[DD-RSH-CAM] ordered Ga0.875Al0.125As (F-43m), Li_Ga center, ordered alloy, 24g site, 4 As neighbours at a mean 2.46 Å: Li–As nearest-neighbour bond length for charge -1 = 2.39 Å, Li off-site displacement, q = -1 = 0.08 Å, Li–As nearest-neighbour bond length for charge -2 = 2.40 Å, Li off-site displacement, q = -2 = 0.06 Å